Task: estimate the PBEsol result for the (010) surface plane of TaSiC2 in #8 (film thickness 8.1 Å).
Answer: density of states within about 0.2 eV of the Fermi level 0.420 states/eV per atom

Task: estimate the PBEsol result for Zn3Cd3S4Se2 in #5.
Answer: formation energy -0.68 eV per atom

Q: What does AM05 give for pyrite-type GeN2 in #205?
A: The computed widest gap near the Fermi level is 2.260 eV and the computed gap between filled and empty levels is 2.260 eV.

Q: What does PBEsol give for CuK4RbO2Se in #123?
A: The lattice constant a is 5.239 Å and the lattice constant c is 9.017 Å.

Q: What does LDA give for InGe6Te8 in #148 (remark: doubtful: it includes the strain energy of another functional's geometry)?
A: The formation energy is 0.00 eV per atom.

Q: What does PBE0 give for In4CdSb4Se in #8?
A: The computed widest gap near the Fermi level is 0.940 eV and the computed gap between filled and empty levels is 0.940 eV.

Task: estimate the LDA result for a (11-20)-oriented slab of IrB (≈14-Å-thick layer).
Answer: density of states within about 0.2 eV of the Fermi level 0.448 states/eV per atom

Q: What does PBEsol give for K4LiAg3Ti2S8 in P1 (remark: doubtful: the gap is so narrow that the bands may be inverted)?
A: The mean electron effective mass is 4.00 electron masses.

Q: What does PBEsol give for the (110) surface of Ti2Pt2InBi in I-42d (8.8 Å film)?
A: The work function is 4.17 eV.

Q: What does TM give for Ge substituting for In in Ti3In in Pm-3m (1 in 8)?
A: The density of states within about 0.4 eV of the Fermi level is 1.303 states/eV per atom.

Q: What does r²SCAN+rVV10 give for Cr2AlC in R3m?
A: The density of states within about 0.4 eV of the Fermi level is 0.800 states/eV per atom.

Task: estimate the PBEsol result for sigma-Ni2P2O7 in P21/c (remark: not the ground state).
Answer: largest spin moment on one atom 1.625 μB